Computed values

HSE06 run on N-vacancy defect near the interface between SiO2 and GaN(1-100), d = 6.2 Å from interface 1 into GaN, NN: 4 Ga (remark: one site in one model; a metastable level; this method missed its lab check) finished: ε(+3/+2) − E_VBM, GaN = 0.47 eV, depth of the (+3/+2) level below the GaN conduction band minimum = 2.74 eV, trap energy E_T − E_V for the +3/+2 transition, with respect to the a-SiO2 valence band = 1.36 eV, (+3/+2) charge transition level below the CBM of amorphous SiO2 = 6.11 eV, ε(+2/+1) − E_VBM, GaN = 0.41 eV, depth of the (+2/+1) level below the GaN conduction band minimum = 2.81 eV
LAK ΔSCF on r²SCAN geometries run on amorphous indium-gallium oxide (1:2 In:Ga), In atom (with a share of the trapped electrons; neighbours O at 2.13, 2.16, 2.16 and 2.17 Å; nearest metal In at 3.06 Å; 2.77 Å from the defect) at interstitial H (charge -1; as a hydroxyl; nearest metals Ga at 2.4 Å, In at 2.8 Å, Ga at 2.9 Å, Ga at 3.1 Å and Ga at 3.4 Å) (remark: not checked against measurements; a learned potential made the glass; metals trap two of the electrons, and in HSE06 such forms are almost never as stable as charge +1; without the cell's charged background, about 0.2 eV higher per unit of positive charge) finished: In 3d core-level binding energy shift relative to the In average in the defect-free film = -0.07 eV